Simulation summary

amorphous InGaZnO4 of low density (5.53 g/cm³), O atom (bonded to 2 In, 1 Ga and 1 Zn; to 1 In, 1 Ga and 1 Zn without the defect; 2.35 Å from the defect) at interstitial H (charge -1; as H on metal; nearest metals Zn at 1.7 Å, Ga at 1.8 Å, Zn at 2.2 Å, Ga at 2.9 Å and Ga at 3.1 Å) | HSE06 on r²SCAN geometries (remark: such values missed their lab check; a learned potential made the glass; usually not the lowest form at this charge) | ¹⁷O quadrupolar coupling constant C_Q 5.45 MHz